When ordered In₀.₅Ga₀.₅Se [I222] (at the lattice parameters of InGaTe₂) is calculated with HSE06@PBE, the calculated energy band gap is 1.0 eV.
When BaO [P6₃/mmc] is calculated with DFT-LDA, the calculated energy band gap is 2.0 eV. Experimentally, BaO (Fm-3m) has a band gap of 4.2 eV (single crystal).
When Sb₂S₃ [R-3m] (+2.4% (0001) biaxial strain) is calculated with PBE+D3(BJ) (remark: doubtful: the gap is so narrow that the bands may be crossed or inverted), the calculated energy band gap is 0.1 eV. When unstrained Sb2S3 (orthorhombic) is measured, the band gap is 1.7 eV (0 K, approximate).
We ran GGA-PBE on PtCu [I4₁/amd] (at the lattice parameters of NiCu) and found that its calculated energy band gap is 0.0 eV.
When ZrNb₅N₆ [R32] (+3% (10-10) biaxial strain) is calculated with GGA-PBE, the calculated energy band gap is 0.0 eV.
We ran DFT-LDA on K₂Na₂OI₂ [I4/mmm] (P = 2 GPa) and found that its calculated energy band gap is 1.4 eV.
We ran HSE on YScN₂ [P4/mmm] (under uniaxial strain of -1% in the [110] direction) (remark: doubtful: the step to a band edge, which was taken from another method's bands, may not hold here) and found that its calculated energy band gap is 0.9 eV.
We ran PBE+D3(BJ) on PbMgBr₂I₂ [Pmm2] (at the lattice parameters of CdMgBr₂I₂) and found that its calculated energy band gap is 2.1 eV.